First-principles data

Compound	Space group	System	Theory	Remark	Result
(100)-oriented Ta4FeCo surface	#97	12.1 Å film	vdW-DF2	-	work function 4.03 eV
Zr4C3Si	#194	H_{i}×, 64-atom cell, from the pure elements	r2SCAN-L	doubtful: it includes the strain energy of another functional's geometry	E_f 0.22 eV
NiBi2F8	-	V_{Bi}× in a sheet, 33-atom cell	r²SCAN	doubtful	IP 8.07 eV
TiNbRu2	#123	Ta_{Nb}, 1 in 8	HSE06	doubtful: it includes the strain energy of another functional's geometry	energy of substitution -0.40 eV
Ba5Au2O8	#139	O_{i}×, 30-atom cell	r2SCAN+rVV10	doubtful: the moment doesn't fit the electron count, so bands are partly filled on this k-mesh	total spin magnetic moment of the cell 1.558 Bohr magnetons; maximum spin magnetic moment on a single atom 0.667 Bohr magnetons
Pd5Au	#65	-	r²SCAN	-	cell parameter a 3.963 Å; length of lattice vector b 11.84 Å; cell parameter along the c axis 3.924 Å; mass density 13.15 g/cc; ⟨d_NN⟩ 2.770 Å; minimum interatomic distance 2.760 Å
Ba3SiO5	I4/mcm	Fe substituting for Si, 1 in 4	r2SCAN+rVV10	-	total spin magnetic moment of the cell 4 Bohr magnetons; maximum spin magnetic moment on a single atom 3.011 Bohr magnetons
Ba4Cu3O6Se	#229	-	r2SCAN+D3(BJ)-ATM	-	electronic density of states near the Fermi level (within about 0.4 eV) 0.156 states/eV per atom
(10-10)-oriented Zn6Se5Te surface	#157	12.1 Å film	r²SCAN	-	EA 3.53 eV
Zr2SiGeO8	#119	-	HSE06	-	VRH shear modulus G 98.59 GPa; modulus of elasticity (Hill average) 257.5 GPa; elastic stiffness constant C11 394.1 GPa; elastic stiffness constant C12 76.52 GPa; elastic stiffness constant C13 152.1 GPa; elastic stiffness constant C33 468.3 GPa
rock-salt TiC	Fm-3m	Re substituting for Ti, 12.5% Re	rev-vdW-DF2	-	electronic density of states near the Fermi level (within about 0.4 eV) 0.344 states/eV per atom
TiCoAl	Cmcm	(001) surface, 4.0 Å film	HSE12s	-	electronic density of states near the Fermi level (within about 0.2 eV) 0.839 states/eV per atom